Computed values

[HSE] B₂Al₄N₅P (P3m1): density of states N(E) averaged over approximately E_F ± 0.4 eV = 0.057 states/eV per atom, elastic stiffness c11 = 334.0 GPa, elastic stiffness c12 = 136.2 GPa, elastic stiffness c13 = 13.04 GPa, elastic stiffness c33 = 107.7 GPa, elastic stiffness c44 = -272.5 GPa
[HSE06+D3(BJ)] WMo3SSe7 (P3m1), at 4.5 GPa: calculated minimum vertical band gap = 1.567 eV
[MEAM (force field)] PdV (Pmma), uniaxially strained by +1.5% along [100]: E(ε) − E(0) = 2.162 meV/atom, axial stress under uniaxial loading (tensile positive) = 3.210 GPa
[r²SCAN] Cs2TeI6 (Fm-3m) (remark: without LO-TO splitting): highest Γ-point phonon frequency = 156 cm-1
[GGA-PBEsol] Sc₄Dy (I4/mmm): formation energy from the elements = 0.0 eV per atom
[PET-OMat-S (machine-learned potential)] Mo₃As (Pm3̄n): min. optical phonon freq. at Γ (imag. as negative) = 93.06 cm-1
[PET-MAD-S 1.6 (machine-learned potential)] SnGaCa₄ (P4/mmm): average volume per atom = 35 A^3/atom
[rVV10] C2Cl4S2 (P21/c): calculated bandgap energy = 2.7 eV
[optPBE-vdW] AlIrMnTa (F4̄3m), uniaxially strained by -0.75% along [111]: min. optical phonon freq. at Γ (imag. as negative) = 162.7 cm-1
[GGA-PBEsol] Ta₂GeP (Pc): formation energy from the elements = -0.5 eV per atom
[HSE] Y₂InScN₄ (C2/m): min. optical phonon freq. at Γ (imag. as negative) = 112.8 cm-1
[r²SCAN] Li₅PS (P4/mmm), uniaxially strained by -0.8% along [001]: static k value = 15
[PET-MAD-S 1.6 (machine-learned potential)] Na₂Cs₂PoTe (Imma): bulk modulus = 15 GPa
[HSE03] RhTiZr (P4/nmm): density of states N(E) averaged over approximately E_F ± 0.2 eV = 0.425 states/eV per atom
[SCAN] alpha-Ti₃Au: formation energy from the elements = -0.4 eV per atom
[HSE] ZnCdO2 (I-42d), at 12 GPa: calculated minimum vertical band gap = 1.543 eV
[MACE-MPA-0 (machine-learned potential)] Hf2NbRh6Zn3 (Immm), -0.75% uniaxial strain along [010]: min. optical phonon freq. at Γ (imag. as negative) = 60.60 cm-1
[PET-OMat-S (machine-learned potential)] BeSr₂P₂ (Cmc2₁): formation energy from the elements = -0.9 eV per atom
[PET-OMat-S+D3(BJ) (machine-learned potential)] AlGeSe (R3̄m): elastic stiffness c44 = 11.60 GPa, Poisson's ratio from the Hill-averaged bulk and shear moduli = 0.251
[PET-MAD-S 1.6+D3(BJ) (machine-learned potential)] La4Se3SAt4 (Cm): Voigt–Reuss–Hill shear modulus = 8.45 GPa, isotropic Young's modulus in the Voigt–Reuss–Hill (VRH) scheme = 22.09 GPa, highest Γ-point phonon frequency of the simulation cell = 245.0 cm-1, energy relative to the composition-weighted average of LaSAt and LaSeAt in their R3̄m forms = 3.356 meV/atom, Poisson's ratio from the Hill-averaged bulk and shear moduli = 0.307
[GGA-PBEsol] AlIr₂HfCa (I4̄m2): calculated bandgap energy = 0.0 eV
[SG4] Zn₃Hg₂S₂Te₃ (R3m), under biaxial strain of +1% in the (101̄0) plane: min. optical phonon freq. at Γ (imag. as negative) = 19.05 cm-1
[GGA-PBEsol] Ir₃CoSb₄Se₄ (R3): formation energy from the elements = -0.4 eV per atom
[r²SCAN] AlGa₃Zn₂O₈ (R3̄m), under biaxial strain of +1.5% in the (0001) plane: static k value = 11
[PET-MAD-S 1.6 (machine-learned potential)] Zn₂HgSeTe₂ (P3m1): min. optical phonon freq. at Γ (imag. as negative) = 25.20 cm-1, orientation-averaged phonon thermal conductivity at 300 K = 1.587 W m-1 K-1, basal-plane (⊥ c) lattice thermal conductivity at T = 300 K = 1.890 W m-1 K-1, lattice thermal conductivity κ_L along c at 300 K = 0.979 W m-1 K-1, κ_l,avg (300 K, no isotope scattering) = 1.608 W m-1 K-1
[HSE] manganese tantalate (C2/m): maximum site-projected spin moment = 4.612 μ_B
[GGA-PBEsol] Co₂LiSi (Fm3̄m), cell parameters taken from LiRh₂Si (remark: without LO-TO splitting): highest Γ-point phonon frequency = 446 cm-1
[GGA-PBEsol] HgMgTe₂ (I4̄2d), at a pressure of 1 GPa (remark: doubtful): average ε_∞ = 8.837, mean long-wavelength refractive index = 2.973
[DFT-LDA] Al₃In₂As₄Sb (Cm) (remark: doubtful: it includes the strain energy of another functional's geometry): formation energy from the elements = -0.3 eV per atom
[HSE] Y₄PSb₃ (Cmmm): calculated bandgap energy = 0.0 eV
[DFT-LDA] Ge₃C (R3̄m): formation energy from the elements = 0.6 eV per atom
[GGA-PBEsol] Cs₄SeS₅ (Cm): formation energy from the elements = -0.9 eV per atom